DFT results

Fe3Ta2Zr in P4/mmm, tetragonal by PET-OMat-S (machine-learned potential) => Voigt–Reuss–Hill shear modulus 60.47 GPa, VRH-averaged elastic modulus E 163.6 GPa, C11 284.1 GPa, C12 134.3 GPa, C13 136.8 GPa, C33 282.3 GPa
ClCuSSr in P4/nmm, tetragonal by HSE06 => calculated energy gap 2.28 eV